Calculated properties

interstitial Cs in fluorinated silica glass (SiOF) containing 7% F, charge +1, mean over cells; PBEsol on r²SCAN geometries (remark: not checked against measurements; the glass is a bond-switching model); migration barrier over 10 Å from the lowest-energy site: 1.55 eV
interstitial Li in amorphous Al2O3, charge +1, mean over cells; DD-PBE0 on r²SCAN geometries (remark: not checked against measurements; a learned potential made the glass); migration barrier over 10 Å from the lowest-energy site: 1.93 eV
densified a-SiO2 with one extra Na atom, charge +1, mean over cells; DD-PBE0 on r²SCAN geometries (remark: not checked against measurements; the glass is a bond-switching model); migration barrier over 10 Å from the lowest-energy site: 0.90 eV
interstitial Cu in amorphous Si3N4, charge +1, mean over cells; PBEsol on r²SCAN geometries (remark: not checked against measurements; a learned potential made the glass; the guest binds to a flaw of the glass in some cells); migration barrier over 10 Å from the lowest-energy site: 2.34 eV